First-principles data

According to HSE06, Zr4Se3S (space group I4mm) (remark: doubtful: it includes the strain energy of another functional's geometry) has an excess enthalpy over a mechanical mixture of P4/nmm ZrS and P4/nmm ZrSe of 10.64 meV/atom.